Calculated properties

rutile (TiO2), -2% biaxial strain in the (001) plane by GW (G0W0@PBE) -> calculated band gap 3.18 eV [observed: unstrained TiO2 (rutile, P42/mnm): band gap = 3.0 eV (bulk)]
hexagonal TiMoS4 in #187, -1.5% uniaxial strain along [1-100], other dimensions held by rev-vdW-DF2 -> calculated band gap 0.00 eV
orthorhombic BaPbSn2O6 in #38, +3% biaxial strain in the (001) plane, other dimensions held by DFT-PBEsol (remark: doubtful: the gap is so narrow that the bands may be crossed or inverted) -> calculated band gap 0.03 eV
trigonal Pb2GeS3 in #164, -1.2% biaxial strain in the (0001) plane by DFT (LDA) -> calculated band gap 0.00 eV